First-principles data

When SrZnB2O5 (space group C2) is calculated with GW (G0W0 from r2SCAN), the theoretical band gap is 6.33 eV.

We ran GGA-PBEsol on tetragonal strontium selenate (SrSeO4) (space group I41/a, #88) (-1.5% (001) biaxial strain) and found that its energy relative to the unstrained cell is 2.926 meV/atom and its mean in-plane stress, positive in tension is -2.329 GPa.

When triclinic TaNb2Ru3Ni3Cu3 (space group P-1, #2) is calculated with r²SCAN, the mean distance from Ta to its 12 nearest neighbours is 2.657 Å.

We ran r²SCAN on monoclinic Sb3GaP4 (space group Pm, #6) and found that its mean distance from the Sb site to its 4 nearest neighbours is 2.732 Å.